formula & theory & remark & log₁₀ of the upper-bound high-pressure-limit rate coefficient in s⁻¹ at 200 °C & log₁₀ of the upper-bound high-pressure-limit rate coefficient in s⁻¹ at 300 °C & log₁₀ of the upper-bound high-pressure-limit rate coefficient in s⁻¹ at 400 °C \\
\hline
gas-phase reaction BCl2(OMe) → BCl(OMe) + Cl & a collision-limit estimate on PBE0-D3(BJ) & not checked against measurements & -37.4 & -27.9 & -21.2 \\
gas-phase reaction TiBr(NMe2)3 → Ti(NMe2)3 + Br & a collision-limit estimate on r2SCAN-D4//PBE0-D3(BJ) & not checked against measurements & -30.6 & -22.2 & -16.4 \\
gas-phase reaction TiCl(NMe2)3 → TiCl(NMe2)2 + NMe2 & a collision-limit estimate on ωB97M-V//PBE0-D3(BJ) & not checked against measurements; unsure, as CCSD(T) disagrees & -13.9 & -7.9 & -3.7 \\
gas-phase reaction RhCp(C2H4)(CO) → RhCp(C2H4) + CO & a collision-limit estimate on r2SCAN-D4//PBE0-D3(BJ) & not checked against measurements & -8.4 & -3.8 & -0.6 \\